Calculated properties

* S hopping along Si⁴⁺-O-Al(for Si⁴⁺) in amorphous SiO2, model B (across 1: Si-O-Si 114°) at -2.1% strain with charge -1: HSE06 (VASP, on relaxed structures) site energy difference (final site minus initial site) -0.309 eV, activation barrier Ea for the diffusion jump 0.741 eV
* B hopping along O-Si⁴⁺-O at a Si(001)/SiO2 interface, model A (around 21: Si-O-Si 144° and 139°): PET-MAD (a learned potential) site energy difference (final site minus initial site) 0.608 eV, activation barrier Ea for the diffusion jump 1.48 eV
* O hopping along Ge(for Si⁰)-Si²⁺-BH(for O) at a Si(001)/SiO2 interface, model A (entry 20: Si-Si 2.36 Å, Si-O-Si 139°): HSE06 (VASP, on a learned potential's structure) site energy difference (final site minus initial site) -1.32 eV, activation barrier Ea for the diffusion jump 1.67 eV
* P hop via Si2+–O–Si4+ (Si(001)/SiO2 interface, model B, crossing 29, θ(Si–O–Si) = 160°, q = +1): r2SCAN (VASP, on a learned potential's structure) site energy difference (final site minus initial site) 0.587 eV, activation barrier Ea for the diffusion jump 1.34 eV
* Pb migration along the Si⁰–Si²⁺–O path at the Si(001)/SiO2 interface under +5.0% strain (model A, entry 3, Si–Si distance 2.40 Å, Si–O–Si angle 126°): PET-MAD (a learned potential) site energy difference (final site minus initial site) -1.24 eV, activation barrier Ea for the diffusion jump 0.0903 eV
* O–Si⁴⁺–O hop of C around site 4 (∠Si–O–Si = 115° and 117°) in a-SiO2 with one VO at strain ε = +0.2%: PET-MAD (a learned potential) site energy difference (final site minus initial site) 0.499 eV, activation barrier Ea for the diffusion jump 1.05 eV
* single Se hop via Si⁰-Si²⁺-O (q = +1, Si(001)/SiO2 interface, model A, entry no. 15, r(Si-Si) = 2.34 Å, θ(Si-O-Si) = 138°): PET-MAD (a learned potential) site energy difference (final site minus initial site) 1.72 eV, activation barrier Ea for the diffusion jump 2.04 eV
* O hopping along Si⁰-Si²⁺-BH(for O) at a Si(001)/SiO2 interface, model A (entry 20: Si-Si 2.36 Å, Si-O-Si 139°) with charge +1: PET-MAD (a learned potential) site energy difference (final site minus initial site) -0.707 eV, activation barrier Ea for the diffusion jump 1.87 eV
* P diffusion hop via O-Ge-O, with Ge occupying the Si⁴⁺ site, at a +4.0%-strained SiO2/Si(001) interface (model A, around site 28, ∠Si-O-Si = 148° and 148°): PET-MAD (a learned potential) site energy difference (final site minus initial site) 0.119 eV, activation barrier Ea for the diffusion jump 1.21 eV
* S migration step via Si(+1)–O–Si(+4) at crossing 10 (135° Si–O–Si angle) of the model C Si(110)–SiO2 boundary: PET-MAD (a learned potential) site energy difference (final site minus initial site) 0.206 eV, activation barrier Ea for the diffusion jump 0.781 eV
* C hopping along NH(for O)-Si⁴⁺-O at a Si(001)/SiO2 interface, model A (around 25: Si-O-Si 148° and 114°): PET-MAD (a learned potential) site energy difference (final site minus initial site) 1.81 eV, activation barrier Ea for the diffusion jump 4.24 eV
* Si⁰–Si¹⁺–PH diffusion pathway of Te, with PH on the O site, in Si(111)/SiO2 interface model E (entry 21: Si–Si distance 2.38 Å, Si–O–Si angle 127°): PET-MAD (a learned potential) site energy difference (final site minus initial site) 0.123 eV, activation barrier Ea for the diffusion jump 1.07 eV
* jump of oxygen across the O-Si(IV)-O unit at site 38 (Si-O-Si angles of 127° and 138°) in model C of amorphous SiO2: HSE06 hybrid DFT site energy difference (final site minus initial site) 0.344 eV, activation barrier Ea for the diffusion jump 1.36 eV
* Sb hopping along Si²⁺-O-Si³⁺ at a rough Si(001)/SiO2 interface (across 30: Si-O-Si 171°) at +6.0% strain: r2SCAN (CP2K, on a learned potential's structure) site energy difference (final site minus initial site) -0.0822 eV, activation barrier Ea for the diffusion jump 1.37 eV
* Tl jump between two O neighbors of Si⁴⁺ in Si(001)/SiO2 interface model A (site 10, Si-O-Si bond angles of 134° and 118°): PET-MAD (a learned potential) site energy difference (final site minus initial site) 3.44 eV, activation barrier Ea for the diffusion jump 3.47 eV
* Ge diffusion via the O-Si⁴⁺-O path in a-SiO2 (model E, +1.5% strain, around 32, ∠Si-O-Si = 120° and 133°): HSE06 (VASP, on relaxed structures) site energy difference (final site minus initial site) 0.335 eV, activation barrier Ea for the diffusion jump 2.11 eV
* Si hopping along Ge(for Si²⁺)-O-Si²⁺ at a Si(001)/SiO2 interface, model A (across 10: Si-O-Si 139°) at +2.0% strain: r2SCAN (VASP, on a learned potential's structure, spin orbit: False) site energy difference (final site minus initial site) 0.915 eV, activation barrier Ea for the diffusion jump 2.13 eV
* O migration along CH2–Ge–SiH2 (CH2 and SiH2 each substituting for O, Ge for Si⁴⁺) in amorphous SiO2 under -2.1% strain (model B, around site 1, Si–O–Si angles 117° and 130°): PET-MAD (a learned potential) site energy difference (final site minus initial site) -2.02 eV, activation barrier Ea for the diffusion jump 1.63 eV
* diffusion of lithium via the O–Si⁴⁺–O pathway around site 5 in model H of the SiO2/Si(110) interface (∠Si–O–Si = 114° and 134°): PET-MAD (a learned potential, repeats: 2x2x1) site energy difference (final site minus initial site) 0.543 eV, activation barrier Ea for the diffusion jump 1.00 eV
* Ge hopping along Si¹⁺-C(for Si¹⁺)-NH(for O) at a Si(110)/SiO2 interface, model A (entry 47: Si-Si 2.30 Å, Si-O-Si 146°) at +1.4% strain: PET-MAD (a learned potential) site energy difference (final site minus initial site) -2.28 eV, activation barrier Ea for the diffusion jump 0 eV
* arsenic diffusing along the Si²⁺–O–Si³⁺ bridge (across site 30, ∠Si–O–Si = 171°) at a rough Si(001)/SiO2 interface strained by +6.0%: r2SCAN (CP2K, on a learned potential's structure, mesh: 2, spin orbit: False) site energy difference (final site minus initial site) -0.0683 eV, activation barrier Ea for the diffusion jump 1.64 eV
* Pt diffusion along Si⁴⁺–O–Si⁴⁺ in a-SiO2 (model A, crossing 18, ∠Si–O–Si = 132°): r2SCAN (CP2K, on a learned potential's structure) site energy difference (final site minus initial site) 0.547 eV, activation barrier Ea for the diffusion jump 0.962 eV
* B hopping along Pb(for Si⁰)-Ge(for Si³⁺)-O at a Si(110)/SiO2 interface, model A (entry 1: Si-Si 2.33 Å, Si-O-Si 125°): PET-MAD (a learned potential) site energy difference (final site minus initial site) -0.619 eV, activation barrier Ea for the diffusion jump 2.04 eV
* Si(001)/SiO2 interface (model A) with Si hopping via O-Si⁴⁺-O around site 31 (θ(Si-O-Si) = 161°, 148°): PET-MAD (a learned potential) site energy difference (final site minus initial site) -0.648 eV, activation barrier Ea for the diffusion jump 0.287 eV